DFT results

We ran r²SCAN+rVV10 on the reaction Si-Si + HCl → Si-Cl + H-Si of one molecule with one Si-Si bond in a-SiO_x with x = 1.5 (simulation cell: Si44O66) (at one 2.42 Å bond picked for a low product, with the attacked Si bonded to 2 O and 2 Si, and the leaving Si to 2 O and 2 Si at angles of 102°, 111° and 117° to the bond, with the molecule beside it, before it reacts) (remark: the glass is a bond-switching model) and found that its distance from the attacked Si to the leaving Si is 2.42 Å, its distance from the attacked Si to the molecule's Cl is 6.09 Å, its distance from the molecule's Cl to the transferred H is 1.31 Å and its distance from the leaving Si to the transferred H is 6.29 Å.

We ran r²SCAN+rVV10 on the reaction Si-Si + NH3 → Si-NH2 + H-Si of one molecule with one Si-Si bond in a-SiO_x with x = 1.75 (simulation cell: Si40O70) (at one 2.37 Å bond picked for a low transition state, with the attacked Si bonded to 2 O and 2 Si, and the leaving Si to 3 O and 1 Si at angles of 103°, 112° and 117° to the bond, in the product) (remark: the glass is a bond-switching model; other bonds change too) and found that its distance from the attacked Si to the leaving Si is 2.98 Å, its distance from the attacked Si to the molecule's N is 1.78 Å, its distance from the molecule's N to the transferred H is 2.35 Å and its distance from the leaving Si to the transferred H is 1.49 Å.